First-principles data

## trigonal Sn$_2$SrP$_2$ [P$\bar{3}$m1, trigonal]
r²SCAN+rVV10 results
Bader volume averaged over Sr sites: 18.9 Å^3
Bader volume averaged over Sn sites: 28.9 Å^3
Bader volume averaged over P sites: 29.8 Å^3

## orthorhombic barium metaniobate [C222$_1$, orthorhombic]
r2SCAN results
Bader volume averaged over Ba sites: 23.6 Å^3
Bader volume averaged over Nb sites: 9.1 Å^3
Bader volume averaged over O sites: 13.7 Å^3